Simulation summary

TASK run on tetragonal Ba3Al2O6 in I4/mmm, #139 finished: orientationally averaged effective hole mass (harmonic average) = 1.165 m₀
SCAN run on cubic IrGe in F-43m, #216 finished: calculated E_gap = 0.00 eV [measured: IrGe (phase not stated): band gap 0 eV (a metal, no gap)]
PBEsol run on triclinic InGa3Al2As2Sb4 in P1, #1, P1 ordering, 43% unlike pairs finished: ΔEf = -0.16 eV atom⁻¹
vdW-DF-cx run on rhombohedral CdNi4Ga3 in R-3m, #166 (remark: doubtful: it includes the strain energy of another functional's geometry) finished: ΔEf = -0.26 eV atom⁻¹
r2SCAN run on orthorhombic NbRuCoAl in Pmmm, #47 finished: net magnetic moment μ = 0.26 μB per atom
r2SCAN run on tetragonal CeBiTe in P4/nmm, #129, biaxially strained by -4.5% in the (100) plane, cell otherwise fixed finished: calculated E_gap = 0.00 eV
PBEsol run on tetragonal Cr5Ir in P4/mmm, #123, P = 8 GPa finished: ΔV/V = -2.625 %
PET-MAD-S 1.6 (machine-learned potential) run on Ge7S6Te in R-3m finished: ΔEf = -0.13 eV atom⁻¹